{"formula": "the gas-phase dissociative electron attachment e⁻ + HfCl2(OMe) → HfCl2 + OCH3⁻", "xc": "r²SCAN-D4//ωB97X-D3(BJ)", "remark": "not checked against measurements", "thermochemical threshold at 0 K [eV]": 3.92}